r2SCAN+D3(BJ) run on PtSn4S10 in C2/m, two-dimensional (2D) nanosheet, 1 layer finished: direction-averaged hole mass m_h (harmonic mean) = 0.706 m_e
r2SCAN+SOC run on Sr5SSe4 in I4/mmm finished: direction-averaged hole mass m_h (harmonic mean) = 0.478 m_e
rVV10 run on AgGaP2S6 in C2 finished: direction-averaged hole mass m_h (harmonic mean) = 0.839 m_e, Voigt–Reuss–Hill shear modulus = 16.03 GPa, E_VRH = 41.52 GPa, Poisson's ratio ν_H in the Hill approximation = 0.295
rVV10 run on Hf2TiSnS8 in C2/m finished: direction-averaged hole mass m_h (harmonic mean) = 0.653 m_e, Voigt–Reuss–Hill shear modulus = 21.81 GPa, E_VRH = 54.89 GPa, Poisson's ratio ν_H in the Hill approximation = 0.258